Calculated properties

monoclinic hafnium(IV) oxide in P21/c, substitutional Nb on the Hf site next to substitutional Si on the Hf site, charge -1, spin 1, about C1 symmetry | DD-PBE0 on HSE06 geometries | summed spin population Σρ(Hf) 0.10 electrons | summed spin population Σρ(Nb) 1.46 electrons | summed spin population Σρ(O) 0.42 electrons | summed spin population Σρ(Si) 0.02 electrons